crystal & space group & system & theory & remark & result \\
\hline
NiSi (nickel silicide) & Pnma, No. 62 & titanium atoms randomly occupying nickel lattice sites, c = 12.0/100 per lattice site, or 24% relative to Ni sites only & r2SCAN on PBEsol geometries & the lattice partly rebuilt itself on relaxing; a cell changed shape, which a film might not allow & estimated relative weight of Ni states in the Fermi-level PDOS 52 %; estimated relative weight of Si states in the Fermi-level PDOS 14 %; estimated relative weight of Ti states in the Fermi-level PDOS 34 % \\
amorphous In-Ga-Zn-O (In:Ga:Zn = 3:1:1) & - & O atom (bonded to 3 In and 1 Zn; 2.76 Å from the defect) at an O vacancy holding one H (charge +1; as H on metal; the missing O was bonded to 2 In, 1 Ga and 1 Zn; nearest metals Ga at 1.7 Å, In at 2.2 Å, In at 2.3 Å, Zn at 2.7 Å and Ga at 3.2 Å) & DFT (r2SCAN) & such values missed their lab check; a learned potential made the glass; includes a lasting rearrangement of the glass & electric quadrupole coupling constant C_Q of the O-17 nucleus -2.58 MHz; EFG asymmetry parameter η 0.30 \\
gaseous GeCl2(NMe2)2 & - & name: dichlorobis(dimethylamino)germane & binary-encounter-Bethe (BEB) theory on G0W0 levels//ωB97X-D3(BJ) & not checked against measurements & electron-impact ionisation rate coefficient for Maxwellian electrons at kT = 2 eV 6.3e-16 m³/s; electron-impact ionisation rate coefficient for Maxwellian electrons at kT = 3 eV 5.2e-15 m³/s; electron-impact ionisation rate coefficient for Maxwellian electrons at kT = 5 eV 3.5e-14 m³/s; electron-impact ionisation rate coefficient for Maxwellian electrons at kT = 10 eV 1.8e-13 m³/s \\
amorphous GaZnO_x (Ga/Zn = 1/1) & - & Zn atom (bonded to 6 O; 3.73 Å from the defect) at an O vacancy holding one H (charge -1; as H on metal; the missing O was bonded to 2 Ga and 2 Zn; nearest metals Ga at 1.1 Å, Ga at 1.7 Å, Zn at 2.3 Å, Zn at 2.4 Å and Zn at 3.5 Å) & HSE06 on r2SCAN geometries & such values missed their lab check; a learned potential made the glass; metals trap two of the electrons & electric quadrupole interaction constant C_Q(⁶⁷Zn) 18.7 MHz \\